Simulation summary

A Zn atom (bonded to 4 O; 2.67 Å from the defect) at interstitial H (charge +1; as a hydroxyl; nearest metals Zn at 2.4 Å, Zn at 2.4 Å, In at 2.6 Å, Zn at 2.7 Å and In at 2.9 Å) in non-crystalline InGaZnO₄ formed by cooling at 3 kelvin per picosecond was studied in HSE06 on r2SCAN geometries (remark: such values missed their lab check; a learned potential made the glass), where its ⁶⁷Zn quadrupolar coupling constant C_Q equals 20.4 MHz.

Within LAK on r2SCAN geometries, a Zn atom (bonded to 5 O; 3.97 Å from the defect) at an O vacancy holding one H (charge +1; as H on metal; the missing O was bonded to 1 Ga and 2 Zn; nearest metals Ga at 1.9 Å, Zn at 2.0 Å, Zn at 2.3 Å, In at 3.0 Å and Ga at 3.4 Å) in amorphous 5:1:3 indium-gallium-zinc oxide (remark: such values missed their lab check; a learned potential made the glass) is found to have a ⁶⁷Zn quadrupolar coupling constant C_Q of 19.5 MHz.

Within LAK on r2SCAN geometries, a Zn atom (bonded to 4 O at 1.94 to 2.11 Å) in amorphous In-Zn oxide (In:Zn = 1:2) (defect-free, quenched sample 2) (remark: such values missed their lab check; a learned potential made the glass) is found to have a ⁶⁷Zn quadrupolar coupling constant C_Q of 34.0 MHz.

A Zn atom (bonded to 4 O at 1.96 to 2.02 Å) in amorphous In-Ga-Zn oxide (In:Ga:Zn = 1:3:2) (defect-free, quenched sample 2) was studied in r2SCAN with semicore states (remark: such values missed their lab check; a learned potential made the glass), where its ⁶⁷Zn quadrupolar coupling constant C_Q equals 13.3 MHz.

A Zn atom (with a share of the trapped electrons; neighbours O at 2.00, 2.01 and 2.03 Å; nearest metal Zn at 2.58 Å; 3.85 Å from the defect) at interstitial H (charge -1; as a hydroxyl; nearest metals Zn at 2.5 Å, In at 2.5 Å, Zn at 2.6 Å, Zn at 2.6 Å and In at 2.7 Å) in amorphous 1:1:4 indium-gallium-zinc oxide was studied in HSE06 on r2SCAN geometries (remark: such values missed their lab check; a learned potential made the glass; it may ionize in a larger cell; metals trap two of the electrons, and in HSE06 such forms are almost never as stable as charge +1; includes a lasting rearrangement of the glass), where its ⁶⁷Zn quadrupolar coupling constant C_Q equals -14.4 MHz and its quadrupole asymmetry parameter η equals 0.36.

A Zn atom (bonded to 5 O; to 4 O without the defect; 4.00 Å from the defect) at an O vacancy holding one H (charge -1; as H on metal; the missing O was bonded to 1 In, 1 Ga and 2 Zn; nearest metals In at 1.7 Å, In at 2.1 Å, Zn at 2.2 Å, Ga at 2.7 Å and Zn at 3.2 Å) in amorphous 1:1:2 indium-gallium-zinc oxide was studied in r2SCAN (remark: such values missed their lab check; a learned potential made the glass; metals trap two of the electrons, and in HSE06 such forms are almost never as stable as charge +1; includes a lasting rearrangement of the glass), where its ⁶⁷Zn quadrupolar coupling constant C_Q equals 33.7 MHz and its quadrupole asymmetry parameter η equals 0.88.

A Zn atom (with a share of the trapped electrons; neighbours O at 1.98, 2.04 and 2.07 Å; nearest metal Zn at 2.60 Å; 1.79 Å from the defect) at an O vacancy (charge 0; the missing O was bonded to 1 In and 3 Zn; nearest metals Zn at 1.8 Å, Zn at 1.8 Å, Zn at 1.8 Å, In at 2.2 Å and Zn at 3.1 Å) in amorphous In-Zn-O with In:Zn = 1:3 was studied in r2SCAN (remark: such values missed their lab check; a learned potential made the glass; includes a lasting rearrangement of the glass; the sign means little, as η is near 1), where its ⁶⁷Zn quadrupolar coupling constant C_Q equals -10.7 MHz and its quadrupole asymmetry parameter η equals 0.94.

Within HSE06 on r2SCAN geometries, a Zn atom (bonded to 4 O; 2.51 Å from the defect) at interstitial H (charge -1; as a hydroxyl; nearest metals Zn at 2.4 Å, Ga at 2.5 Å, Zn at 2.5 Å, Zn at 2.5 Å and Ga at 3.0 Å) in amorphous Ga-Zn oxide (Ga:Zn = 1:2) (remark: such values missed their lab check; a learned potential made the glass; metals trap two of the electrons, and in HSE06 such forms are almost never as stable as charge +1) is found to have a ⁶⁷Zn quadrupolar coupling constant C_Q of -16.2 MHz.

Within HSE06 on r2SCAN geometries, a Zn atom (bonded to 4 O; 3.31 Å from the defect) at interstitial H (charge +1; as a hydroxyl; nearest metals Zn at 2.5 Å, Zn at 2.6 Å, In at 2.7 Å, In at 3.0 Å and Zn at 3.3 Å) in amorphous 5:1:6 indium-gallium-zinc oxide (remark: such values missed their lab check; a learned potential made the glass) is found to have a ⁶⁷Zn quadrupolar coupling constant C_Q of -21.4 MHz.

Within LAK on r2SCAN geometries, a Zn atom (bonded to 4 O; to 5 O without the defect; 2.72 Å from the defect) at an O vacancy (charge +2; the missing O was bonded to 4 Zn; nearest metals Zn at 1.9 Å, Zn at 2.4 Å, Zn at 2.7 Å, Zn at 2.8 Å and Ga at 3.1 Å) in amorphous Ga-Zn-O with Ga:Zn = 1:5 (remark: such values missed their lab check; a learned potential made the glass; includes a lasting rearrangement of the glass) is found to have a ⁶⁷Zn quadrupolar coupling constant C_Q of 20.1 MHz.